First-principles data

Calculations on the (100) surface plane of Mn1 O8 Pd2 Zn2 in No. 12 (top layer Zn, then 4 O, from the bulk band edges) with r2SCAN yield an electron affinity of 5.41 eV.

Calculations on the (11-1) surface plane of C$_2$H$_8$Cl$_2$CuN$_4$ in No. 15 (top layer 3 N, then H$_2$N, from the bulk band edges) with HSE06 yield an electron affinity of 4.22 eV.

Calculations on the (0001) surface plane of Ba1 Fe4 O7 in No. 176 (top layer Fe, then 3 O, from the bulk band edges) with HSE06 yield an electron affinity of 2.35 eV.

Calculations on the (110) surface plane of Bi1 Lu1 O4 in No. 15 (top layer O, then Bi, from the bulk band edges) with HSE06 yield an electron affinity of 5.29 eV.

Calculations on the (110) surface of RbCdZrF7 in Cmcm (ending in half a plane of Rb over F, from the bulk band edges) with r2SCAN yield an electron affinity of 2.33 eV.

With HSE06, we obtain for the (10-1) surface plane of Na$_2$O$_2$·8H$_2$O in No. 15 (top layer 2 H, then H, from the bulk band edges) an electron affinity of 0.19 eV.

Calculations on the (100) surface of NaFe(SO4)F·2H2O in P21/m (ending in 2 H over Na, from the bulk band edges) with r2SCAN+U yield an electron affinity of 1.62 eV.

Calculations on the (011) surface of Zn2Ni11O13 in Immm (ending in half a plane of Zn over O, Ni, O, Ni, O, Ni, O and Zn, from the bulk band edges) with r2SCAN+U yield an electron affinity of 2.17 eV.

With r2SCAN, we obtain for the (-112) surface of Y3NbO7 in P-1 (ending in O over O and O, from the bulk band edges) an electron affinity of 3.24 eV.

Calculations on the (101) surface of SrZnSbF in P4/nmm (ending in Sb over ZnF, from the bulk band edges) with HSE06 yield an electron affinity of 3.83 eV.

With HSE06, we obtain for the (100) surface plane of Cu1 Ni1 O12 V4 in No. 5 (top layer 4 O, then 2 V and O, from the bulk band edges) an electron affinity of 6.24 eV.

With r2SCAN, we obtain for the (101) surface plane of F1 P1 Sr1 Zn1 in No. 129 (top layer Sr, then ZnF, from the bulk band edges) an electron affinity of 1.51 eV.

Calculations on the (10-1) surface plane of alpha-Zr$_2$O(PO$_4$)$_2$ (top layer ZrO$_3$, then O, from the bulk band edges) with r2SCAN yield an electron affinity of 2.50 eV.

Calculations on the (100) surface plane of Cd1 Mg14 O16 Zn1 in No. 47 (top layer Mg$_8$O$_8$, then Mg$_6$CdZnO$_8$, from the bulk band edges) with r2SCAN yield an electron affinity of 0.92 eV.

Calculations on the (001) surface plane of Br3 Cs1 Cu1 in No. 20 (top layer half a plane of CsBr, then Br, from the bulk band edges) with HSE06 yield an electron affinity of 5.19 eV.

Calculations on the (10-1) surface plane of ordered Hf$_{0.75}$Zr$_{0.25}$O$_2$ in No. 1 (top layer 2 O, then O and Hf, from the bulk band edges) with r2SCAN yield an electron affinity of 1.65 eV.

Calculations on the (100) surface plane of Hg1 Rb2 Sn1 Te4 in No. 121 (top layer 2 Te, then Rb$_2$HgSn, from the bulk band edges) with r2SCAN+rVV10 yield an electron affinity of 4.60 eV.

Calculations on the (010) surface plane of Al1 Cu1 Se1 Te1 in No. 9 (top layer Cu, then AlTeSe, from the bulk band edges) with HSE06 yield an electron affinity of 3.59 eV.

With r2SCAN+U+rVV10, we obtain for the (110) surface plane of C$_8$H$_{16}$Mn$_3$N$_6$O$_{16}$ in No. 2 (top layer half a plane of H, then half a plane of H and OH, from the bulk band edges) an electron affinity of 2.56 eV.

With HSE06, we obtain for the (011) surface plane of Ce2 Cl3 N1 in No. 72 (top layer Ce, then Cl, from the bulk band edges) an electron affinity of 1.03 eV.

With r2SCAN, we obtain for the (130) surface of Ba2InGaO5 in Imma (ending in half a plane of Ga over O, from the bulk band edges) an electron affinity of 2.40 eV.

Calculations on the (100) surface of KH in Fm-3m (ending in KH over KH, from the bulk band edges) with HSE06 yield an electron affinity of 0.07 eV.

With r2SCAN, we obtain for the (11-1) surface plane of As3 Sb1 Si2 Zn2 in No. 5 (top layer ZnSiSbAs, then SiAs, from the bulk band edges) an electron affinity of 4.05 eV.

With HSE06, we obtain for the (001) surface plane of Ba2 Cr1 O4 in No. 62 (top layer Ba, then 2 O, from the bulk band edges) an electron affinity of 0.09 eV.

With r2SCAN, we obtain for the (010) surface of Cr2P5O16 in P2/c (ending in 2 P over 4 O, from the bulk band edges) an electron affinity of 7.45 eV.

Calculations on the (100) surface of MgB4 in Pnma (ending in MgB over 2 B, from the bulk band edges) with HSE06 yield an electron affinity of 2.08 eV.

Calculations on the (100) surface plane of ordered GeSe$_{0.75}$S$_{0.25}$ in No. 31 (top layer Ge$_2$SeS, then Ge$_2$Se$_2$, from the bulk band edges) with HSE06 yield an electron affinity of 3.50 eV.

Calculations on the (10-10) surface of CaCO3 in P321 (ending in O over CaCO, from the bulk band edges) with r2SCAN yield an electron affinity of 1.60 eV.

Calculations on the (101) surface plane of Br3 Cd1 Tl1 in No. 62 (top layer Tl, then Br, Tl, Br, Br and Cd, from the bulk band edges) with HSE06 yield an electron affinity of 1.75 eV.

With HSE06, we obtain for the (01-120) surface of Cd5SeS4 in R3m (ending in Cd5SeS4 over Cd5SeS4, from the bulk band edges) an electron affinity of 4.56 eV.

With HSE06, we obtain for the (001) surface plane of S2 Se1 Zr1 in No. 11 (top layer 2 S, then Zr, from the bulk band edges) an electron affinity of 4.51 eV.

With r2SCAN, we obtain for the (110) surface plane of β-B$_2$O$_3$ in No. 36 (top layer BO, then O, from the bulk band edges) an electron affinity of -1.04 eV.